When monoclinic Mo3Ba4O10 [P2_1, monoclinic] is calculated with r²SCAN, the shear modulus μ is 45 GPa and the modulus of elasticity in tension is 118 GPa. When the (101) surface of ZnZrNb2O8 [P2] is calculated with r2SCAN+rVV10 (remark: a learned potential puts a cut that couldn't be used 0.21 J/m² lower), the electron affinity χ from a semilocal functional is 3.96 eV and the E_vac − E_VBM (semilocal DFT) is 7.72 eV. When tetragonal InCu2BS4 [I-4, tetragonal] is calculated with r²SCAN, the ΔHf is -0.5 eV atom⁻¹. We ran PBEsol on orthorhombic Ti3B4 [Immm, orthorhombic] and found that its bulk modulus K is 237 GPa. When BiMnVO5 [P-1] is calculated with r²SCAN, the magnetic moment is 0.0 Bohr magnetons per atom. When orthorhombic Sc3S [Cmcm, orthorhombic] is calculated with r²SCAN, the surface energy for the energetically favored orientation and termination is 0.89 J m-2. When La3Ti2N6 [I4/mmm] is calculated with r²SCAN, the shear modulus μ is 78 GPa and the modulus of elasticity in tension is 201 GPa. We ran r2SCAN+rVV10, without spin-orbit coupling, over all directions on monoclinic VSr2N3 [C2/c, monoclinic] and found that its electron effective mass m* is 0.92 mₑ. When tetragonal In2Zr4N [I4_1/amd, tetragonal] is calculated with r²SCAN, the bulk modulus K is 123 GPa. We ran r²SCAN on W2Ni3Pt4 [C2/m] and found that its shear modulus μ is 118 GPa and its modulus of elasticity in tension is 311 GPa. When chalcopyrite BeSiSb2 is calculated with HSEsol, the calculated VBM–CBM gap is 0.8 eV. When the (123) orthorhombic Rh6VTi5 surface [Immm, orthorhombic] is calculated with LDA, the E_surf is 2.4 J m-2. We ran r²SCAN on orthorhombic Al6Tc [Cmcm, orthorhombic] and found that its volume per atom is 16 Å^3/atom. When the (001) triclinic BiYCaSrO6 surface [P-1, triclinic] is calculated with r²SCAN, the E_surf is 1.1 J m-2. We ran r²SCAN on the (110) tetragonal W5Nb4 surface [I4/mmm, tetragonal] and found that its E_surf is 3.0 J m-2. When orthorhombic Al2InNi5 [Cmmm, orthorhombic] is calculated with r²SCAN, the shear modulus μ is 71 GPa and the modulus of elasticity in tension is 187 GPa. When monoclinic WIn15Se16S8 [Cm, monoclinic] is calculated with r2SCAN+rVV10, the volume per atom is 32 Å^3/atom. We ran HSE06 on monoclinic Sn3Ba2S8 [Pc, monoclinic] and found that its volume per atom is 31 Å^3/atom. When the (101) orthorhombic Nd3SbO7 surface [Cmcm, orthorhombic] is calculated with r²SCAN (remark: 4f levels left out), the IP is 6.0 eV. We ran r²SCAN on interstitial He in Ni8Pd3As4 [Fm-3m] and found that its ΔV on adding one He atom is 9.1 Å3 and its change in total magnetization of the cell upon insertion of one He atom is 0.00 Bohr magnetons. When tetragonal La2O2Te [I4/mmm, tetragonal] is calculated with HSE06, the calculated minimum direct band gap is 3.06 eV. We ran r²SCAN on monoclinic FeV23Sc4Ge24 [C2, monoclinic] and found that its bulk modulus K is 140 GPa. When monoclinic Ta2P4O15 [P2_1, monoclinic] is calculated with an optimally tuned hybrid (PBE-based, with a spin-orbit correction), the calculated direct–fundamental bandgap difference (optimally tuned hybrid functional) is 0.02 eV. When Mg4Ag3Sn [R-3m] is calculated with r²SCAN, the calculated VBM–CBM gap is 0.0 eV.